## In2MoO6 [P42/mnm], indium-on-molybdenum antisite defect (In_Mo)
r2SCAN with HSE06 band edges results
(0/-) thermodynamic transition level above the valence band edge: 0.97 eV
(0/-) thermodynamic transition level below the conduction band edge: 1.34 eV
(-/2-) thermodynamic transition level above the valence band edge: 0.99 eV
(-/2-) thermodynamic transition level below the conduction band edge: 1.32 eV
(2-/3-) thermodynamic transition level above the valence band edge: 1.39 eV
(2-/3-) thermodynamic transition level below the conduction band edge: 0.93 eV

## (101) MgZnSi2As4 surface [I-4], terminated by half a plane of As over Zn and, on the other side, terminated by half a plane of As over Mg
r2SCAN results
average surface formation energy: 0.81 J/m^2
energy separation of unfilled surface states below the conduction-band bottom: 0.33 eV
mean surface stress (fxx + fyy)/2 (tension positive): 1.9 N/m

## NixCa1−xNb2O6 (x = 0.5) [Pbcn], random alloy
HSE06 results
computed band gap Eg: 4.57 eV

## (21-34) ordered Sr0.5Ca0.5Se surface [R-3m], terminated by SrCaSe2 over SrCaSe2, from the bulk band edges
HSE06 results
electron affinity: 2.12 eV

## 2H-molybdenum disulphide [P63/mmc], oxygen-fluorine pair (O_S–F_S)
r2SCAN results
ΔE relative to the closest pair (lowest found, q = +1, d = 4.44 Å): 0.38 eV
ΔE relative to the closest pair (lowest found, q = +1, d = 4.77 Å): 0.28 eV

## monoclinic zirconium dioxide, nitrogen-gallium pair (N_O–Ga_Zr)
r2SCAN results
ΔE relative to the closest pair (lowest found, q = -2, d = 3.88 Å): 0.03 eV
ΔE relative to the closest pair (lowest found, q = -2, d = 4.05 Å): 0.14 eV
ΔE relative to the closest pair (lowest found, q = -2, d = 4.27 Å): 0.02 eV
ΔE relative to the closest pair (lowest found, q = -2, d = 4.4 Å): 0.04 eV
ΔE relative to the closest pair (lowest found, q = -2, d = 4.47 Å): 0.12 eV
ΔE relative to the closest pair (lowest found, q = -2, d = 4.52 Å): 0.04 eV

## NbCl4 (niobium tetrachloride) [C2/m], (001)-oriented surface, terminated by 2 Cl over Cl
r2SCAN+rVV10 results
surface energy per unit area: 0.12 J/m^2

## (11-1) Na2CuF4 surface [P21/c], terminated by NaF over F, F, NaF and 2 Cu
r2SCAN results
m_loc of the uppermost Cu sites: 0.75 μB

## wurtzite GaSb [P63mc], (11-20) surface, ending in GaSb over GaSb, from the bulk band edges
r2SCAN+rVV10 results
valence band maximum below the vacuum level: 4.47 eV
experimental value: GaSb (F-43m): ionisation energy 4.8 eV (photoemission threshold)

## ThBi2 [P4/nmm], (100) surface, ending in ThBi2 over ThBi2
r2SCAN+rVV10 results
surface energy per unit area: 1.13 J/m^2

## CaAs2O6 [P-31m], Si on As's site
r2SCAN with HSE06 band edges results
remark: further charges may be stable
emission linewidth at 300 K for electron capture by the 0 charge state: 0.75 eV

## InSe (indium monoselenide) [I4/mmm], (101)-oriented surface, terminated by Se over In
r2SCAN results
perpendicular relaxation of the outermost selenium atoms away from the slab's central plane: 0.32 Å